Calculated properties

At the DFT (r2SCAN) level, Fe9Al2B9 (No. 63) shows a magnetic moment of 0.81 μB/atom.

According to DFT (r2SCAN), Hf6RuSb2 (P-62m) has a magnetic moment of 0.00 μB/atom.